1. HO<sub>2</sub>⁻-mediated Si–H bond oxidation of the Si model cluster Si(SiH<sub>3</sub>)F<sub>2</sub>–H in water, microsolvated by 3 additional H2O, c(etchant) = 1 mol/L, oxidation in multiple steps: ωB97M-V/C-PCM//B3LYP-D4 (remark: this method missed its lab check; the change with temperature is unreliable; probably too high, as this functional overestimates saddles with a long O-O bond) log₁₀(k<sub>TST</sub>/s⁻¹) per bond (80 °C, [etchant] = 1 M) 1.4
2. Si–C bond-breaking reaction of Si(OH)<sub>3</sub>-C(SiH<sub>3</sub>)<sub>3</sub> (a cluster modeling SiC or SiCO) with HF<sub>2</sub>⁻ in water, associative pathway, 3 additional explicit waters, etchant concentration 1 mol/L: ωB97M-V/C-PCM//B3LYP-D4 (remark: this method missed its lab check; the change with temperature is unreliable) log₁₀(k<sub>TST</sub>/s⁻¹) per bond (80 °C, [etchant] = 1 M) -1.1